Computed values

amorphous GaZnO_x (Ga/Zn = 5/1), Ga atom (with a share of the trapped electrons; neighbours O at 1.86, 1.87 and 1.91 Å; nearest metal Ga at 2.40 Å; 2.39 Å from the defect) at interstitial H (charge -1; as a hydroxyl; nearest metals Ga at 2.3 Å, Ga at 2.4 Å, Ga at 2.4 Å, Zn at 2.7 Å and Ga at 3.1 Å) by DFT-r2SCAN (remark: not checked against measurements; a learned potential made the glass; metals trap two of the electrons; includes a lasting rearrangement of the glass; without the cell's charged background, about 0.2 eV higher per unit of positive charge; with the core hole its sign may differ) -> initial-state contribution to the Ga 1s binding energy shift from the average over Ga atoms in the defect-free film -0.46 eV, defect-induced initial-state shift in the Ga 1s binding energy of the same atom -0.18 eV
Ga2O3 with an amorphous structure, Ga atom (bonded to 6 O; to 5 O without the defect; 3.90 Å from the defect) at interstitial H (charge -1; as H on metal; nearest metals Ga at 1.5 Å, Ga at 2.2 Å, Ga at 2.7 Å, Ga at 2.8 Å and Ga at 2.9 Å) by DFT-r2SCAN (remark: not checked against measurements; a learned potential made the glass; usually not the lowest form at this charge; without the cell's charged background, about 0.2 eV higher per unit of positive charge; with the core hole its sign may differ) -> initial-state contribution to the Ga 1s binding energy shift from the average over Ga atoms in the defect-free film -0.18 eV, defect-induced initial-state shift in the Ga 1s binding energy of the same atom -0.54 eV
amorphous InGaZnO_x (In/Ga/Zn molar ratio 1/3/2), Ga atom (bonded to 4 O; 3.44 Å from the defect) at an O vacancy holding one H (charge +1; as H on metal; the missing O was bonded to 3 Ga; nearest metals Ga at 1.8 Å, Ga at 1.8 Å, Ga at 3.3 Å, Ga at 3.4 Å and Ga at 3.4 Å) by DFT-r2SCAN (remark: not checked against measurements; a learned potential made the glass; without the cell's charged background, about 0.2 eV higher per unit of positive charge; with the core hole its sign may differ) -> initial-state contribution to the Ga 1s binding energy shift from the average over Ga atoms in the defect-free film -0.09 eV, defect-induced initial-state shift in the Ga 1s binding energy of the same atom -0.14 eV
amorphous InGaZnO_x (In/Ga/Zn molar ratio 1/2/1), Ga atom (bonded to 4 O; 3.97 Å from the defect) at an O vacancy holding one H (charge -1; as H on metal; the missing O was bonded to 1 In and 2 Ga; nearest metals Ga at 1.9 Å, In at 2.0 Å, Ga at 2.5 Å, Zn at 2.7 Å and In at 3.1 Å) by DFT-r2SCAN (remark: not checked against measurements; a learned potential made the glass; metals trap two of the electrons, and in HSE06 such forms are almost never as stable as charge +1; includes a lasting rearrangement of the glass; without the cell's charged background, about 0.2 eV higher per unit of positive charge; with the core hole its sign may differ) -> initial-state contribution to the Ga 1s binding energy shift from the average over Ga atoms in the defect-free film -0.15 eV, defect-induced initial-state shift in the Ga 1s binding energy of the same atom 0.01 eV
amorphous InGaO_x (In/Ga = 1/5), Ga atom (bonded to 4 O; 3.03 Å from the defect) at interstitial H (charge -1; as H on metal; nearest metals Ga at 1.5 Å, Ga at 3.0 Å, Ga at 3.0 Å, Ga at 3.2 Å and Ga at 3.3 Å) by DFT-r2SCAN (remark: not checked against measurements; a learned potential made the glass; usually not the lowest form at this charge; without the cell's charged background, about 0.2 eV higher per unit of positive charge; with the core hole its sign may differ) -> initial-state contribution to the Ga 1s binding energy shift from the average over Ga atoms in the defect-free film -0.08 eV, defect-induced initial-state shift in the Ga 1s binding energy of the same atom -0.06 eV
amorphous InGaZnO_x (In/Ga/Zn molar ratio 3/1/1), Ga atom (bonded to 4 O; 3.92 Å from the defect) at an O vacancy (charge 0; the missing O was bonded to 4 In; nearest metals In at 1.8 Å, In at 2.1 Å, In at 2.4 Å, In at 2.6 Å and In at 3.8 Å) by DFT-r2SCAN (remark: not checked against measurements; a learned potential made the glass; with the core hole its sign may differ) -> initial-state contribution to the Ga 1s binding energy shift from the average over Ga atoms in the defect-free film 0.46 eV, defect-induced initial-state shift in the Ga 1s binding energy of the same atom 0.09 eV
amorphous InGaO_x (In/Ga = 1/2), Ga atom (bonded to 4 O; 3.25 Å from the defect) at interstitial H (charge -1; as a hydroxyl; nearest metals Ga at 2.5 Å, In at 2.7 Å, Ga at 3.1 Å, In at 3.2 Å and Ga at 3.2 Å) by DFT-r2SCAN (remark: not checked against measurements; a learned potential made the glass; the structure isn't a minimum in HSE06; metals trap two of the electrons, and in HSE06 such forms are almost never as stable as charge +1; includes a lasting rearrangement of the glass; without the cell's charged background, about 0.2 eV higher per unit of positive charge; with the core hole its sign may differ) -> initial-state contribution to the Ga 1s binding energy shift from the average over Ga atoms in the defect-free film -0.48 eV, defect-induced initial-state shift in the Ga 1s binding energy of the same atom 0.12 eV
amorphous Ga-Zn oxide (Ga:Zn = 2:1), Ga atom (bonded to 4 O; 3.66 Å from the defect) at an O vacancy (charge 0; the missing O was bonded to 3 Ga; nearest metals Ga at 1.4 Å, Ga at 2.2 Å, Ga at 2.8 Å, Zn at 3.3 Å and Ga at 3.3 Å) by DFT-r2SCAN (remark: not checked against measurements; a learned potential made the glass; with the core hole its sign may differ) -> initial-state contribution to the Ga 1s binding energy shift from the average over Ga atoms in the defect-free film -0.42 eV, defect-induced initial-state shift in the Ga 1s binding energy of the same atom -0.07 eV
amorphous InGaZnO_x (In/Ga/Zn molar ratio 1/4/1), Ga atom (bonded to 5 O; 3.22 Å from the defect) at interstitial H (charge -1; as a hydroxyl; nearest metals Ga at 2.5 Å, Ga at 2.5 Å, Ga at 2.7 Å, Ga at 2.9 Å and Zn at 2.9 Å) by DFT-r2SCAN (remark: not checked against measurements; a learned potential made the glass; metals trap two of the electrons, and in HSE06 such forms are almost never as stable as charge +1; includes a lasting rearrangement of the glass; without the cell's charged background, about 0.2 eV higher per unit of positive charge; with the core hole its sign may differ) -> initial-state contribution to the Ga 1s binding energy shift from the average over Ga atoms in the defect-free film -0.46 eV, defect-induced initial-state shift in the Ga 1s binding energy of the same atom -0.42 eV
amorphous InGaO_x (In/Ga = 1/1), Ga atom (bonded to 6 O; to 5 O without the defect; 3.49 Å from the defect) at interstitial H (charge -1; as a hydroxyl; nearest metals Ga at 2.4 Å, In at 2.7 Å, In at 2.8 Å, Ga at 3.0 Å and Ga at 3.1 Å) by DFT-r2SCAN (remark: not checked against measurements; a learned potential made the glass; it may ionize in a larger cell; metals trap two of the electrons, and in HSE06 such forms are almost never as stable as charge +1; without the cell's charged background, about 0.2 eV higher per unit of positive charge; with the core hole its sign may differ) -> initial-state contribution to the Ga 1s binding energy shift from the average over Ga atoms in the defect-free film -0.02 eV, defect-induced initial-state shift in the Ga 1s binding energy of the same atom 0.07 eV
amorphous InGaZnO_x (In/Ga/Zn molar ratio 2/3/1), Ga atom (bonded to 4 O; 3.99 Å from the defect) at an O vacancy holding one H (charge +1; as H on metal; the missing O was bonded to 1 In and 2 Ga; nearest metals Ga at 1.6 Å, In at 2.5 Å, Ga at 2.8 Å, Ga at 2.8 Å and In at 3.2 Å) by DFT-r2SCAN (remark: not checked against measurements; a learned potential made the glass; includes a lasting rearrangement of the glass; without the cell's charged background, about 0.2 eV higher per unit of positive charge; with the core hole its sign may differ) -> initial-state contribution to the Ga 1s binding energy shift from the average over Ga atoms in the defect-free film -0.26 eV, defect-induced initial-state shift in the Ga 1s binding energy of the same atom -0.09 eV
amorphous InGaZnO_x (In/Ga/Zn molar ratio 3/2/1), Ga atom (bonded to 4 O; 3.06 Å from the defect) at an O vacancy with one H 2.3 Å away (charge -1; as H on metal; the missing O was bonded to 2 In and 2 Ga; the metals nearest to the vacant site are In at 1.8 Å, Ga at 2.2 Å, In at 2.4 Å, Ga at 2.4 Å and In at 2.8 Å) by DFT-r2SCAN (remark: not checked against measurements; a learned potential made the glass; metals trap two of the electrons, and in HSE06 such forms are almost never as stable as charge +1; without the cell's charged background, about 0.2 eV higher per unit of positive charge; with the core hole its sign may differ) -> initial-state contribution to the Ga 1s binding energy shift from the average over Ga atoms in the defect-free film 0.14 eV, defect-induced initial-state shift in the Ga 1s binding energy of the same atom 0.08 eV
amorphous InGaZnO_x (In/Ga/Zn molar ratio 1/3/6), Ga atom (bonded to 4 O; 2.72 Å from the defect) at an O vacancy holding one H (charge -1; as H on metal; the missing O was bonded to 2 Ga and 2 Zn; nearest metals Zn at 1.8 Å, Zn at 2.2 Å, Ga at 2.7 Å, Ga at 3.1 Å and Ga at 3.4 Å) by DFT-r2SCAN (remark: not checked against measurements; a learned potential made the glass; it may ionize in a larger cell; metals trap two of the electrons, and in HSE06 such forms are almost never as stable as charge +1; without the cell's charged background, about 0.2 eV higher per unit of positive charge; with the core hole its sign may differ) -> initial-state contribution to the Ga 1s binding energy shift from the average over Ga atoms in the defect-free film 0.21 eV, defect-induced initial-state shift in the Ga 1s binding energy of the same atom 0.20 eV
amorphous GaZnO_x (Ga/Zn = 1/1), Ga atom (bonded to 4 O; 3.40 Å from the defect) at an O vacancy with one H 2.4 Å away (charge -1; as H on metal; the missing O was bonded to 1 Ga and 2 Zn; the metals nearest to the vacant site are Ga at 1.4 Å, Zn at 1.6 Å, Zn at 1.7 Å, Ga at 3.3 Å and Ga at 3.4 Å) by DFT-r2SCAN (remark: not checked against measurements; a learned potential made the glass; metals trap two of the electrons; without the cell's charged background, about 0.2 eV higher per unit of positive charge; with the core hole its sign may differ) -> initial-state contribution to the Ga 1s binding energy shift from the average over Ga atoms in the defect-free film 0.05 eV, defect-induced initial-state shift in the Ga 1s binding energy of the same atom -0.04 eV
amorphous InGaZnO_x (In/Ga/Zn molar ratio 2/1/3), Ga atom (bonded to 4 O; 3.53 Å from the defect) at an O vacancy holding one H (charge +1; as H on metal; the missing O was bonded to 1 Ga and 3 Zn; nearest metals Zn at 1.8 Å, Zn at 2.0 Å, Zn at 2.3 Å, Ga at 2.9 Å and Zn at 3.4 Å) by DFT-r2SCAN (remark: not checked against measurements; a learned potential made the glass; without the cell's charged background, about 0.2 eV higher per unit of positive charge; with the core hole its sign may differ) -> initial-state contribution to the Ga 1s binding energy shift from the average over Ga atoms in the defect-free film -0.29 eV, defect-induced initial-state shift in the Ga 1s binding energy of the same atom -0.09 eV
amorphous InGaZnO_x (In/Ga/Zn molar ratio 10/1/1), Ga atom (neighbours O at 1.80, 1.82, 1.87 and 1.87 Å; nearest metal Zn at 3.03 Å), defect-free, quenched sample 6 by DFT-r2SCAN (remark: not checked against measurements; a learned potential made the glass) -> initial-state contribution to the Ga 1s binding energy shift from the average over Ga atoms in the defect-free film -0.28 eV
amorphous In-Ga-Zn oxide (In:Ga:Zn = 5:1:6), Ga atom (bonded to 4 O; 2.80 Å from the defect) at interstitial H (charge -1; as a hydroxyl; nearest metals Zn at 2.3 Å, In at 2.5 Å, Ga at 2.8 Å, In at 3.0 Å and Zn at 3.2 Å) by DFT-r2SCAN (remark: not checked against measurements; a learned potential made the glass; it may ionize in a larger cell; metals trap two of the electrons, and in HSE06 such forms are almost never as stable as charge +1; includes a lasting rearrangement of the glass; without the cell's charged background, about 0.2 eV higher per unit of positive charge; with the core hole its sign may differ) -> initial-state contribution to the Ga 1s binding energy shift from the average over Ga atoms in the defect-free film -0.11 eV, defect-induced initial-state shift in the Ga 1s binding energy of the same atom 0.06 eV
amorphous GaZnO_x (Ga/Zn = 1/5), Ga atom (bonded to 4 O; 2.53 Å from the defect) at interstitial H (charge +1; as a hydroxyl; nearest metals Zn at 2.5 Å, Ga at 2.5 Å, Zn at 2.5 Å, Zn at 2.6 Å and Zn at 2.7 Å) by DFT-r2SCAN (remark: not checked against measurements; a learned potential made the glass; without the cell's charged background, about 0.2 eV higher per unit of positive charge; with the core hole its sign may differ) -> initial-state contribution to the Ga 1s binding energy shift from the average over Ga atoms in the defect-free film 0.12 eV, defect-induced initial-state shift in the Ga 1s binding energy of the same atom 0.11 eV
amorphous InGaZnO_x (In/Ga/Zn molar ratio 2/1/2), Ga atom (bonded to 5 O; 3.38 Å from the defect) at an O vacancy holding two H (charge +2; as one H on metal and a hydroxyl; the missing O was bonded to 2 In and 1 Zn; nearest metals In at 1.8 Å, Zn at 2.5 Å, Zn at 2.7 Å, In at 2.8 Å and Zn at 3.2 Å) by DFT-r2SCAN (remark: not checked against measurements; a learned potential made the glass; the structure isn't a minimum in HSE06; includes a lasting rearrangement of the glass; without the cell's charged background, about 0.2 eV higher per unit of positive charge; with the core hole its sign may differ) -> initial-state contribution to the Ga 1s binding energy shift from the average over Ga atoms in the defect-free film 0.26 eV, defect-induced initial-state shift in the Ga 1s binding energy of the same atom 0.08 eV
amorphous In-Ga oxide (In:Ga = 2:1), Ga atom (bonded to 4 O; to 5 O without the defect; 2.08 Å from the defect) at an O vacancy (charge +2; the missing O was bonded to 2 In and 1 Ga; nearest metals Ga at 2.1 Å, In at 2.3 Å, In at 2.4 Å, In at 3.4 Å and In at 3.6 Å) by DFT-r2SCAN (remark: not checked against measurements; a learned potential made the glass; without the cell's charged background, about 0.2 eV higher per unit of positive charge; with the core hole its sign may differ) -> initial-state contribution to the Ga 1s binding energy shift from the average over Ga atoms in the defect-free film 0.30 eV, defect-induced initial-state shift in the Ga 1s binding energy of the same atom 0.17 eV